When Al–vacancy complex in HfO₂ with the vacancy on an adjacent fourfold site at Δμ(O) = −2 eV is calculated with DFT-HSE06, the depth of the first electron is 1.69 eV, the relaxation energy of the first electron is 1.42 eV and the optical depth of the first electron is 3.11 eV.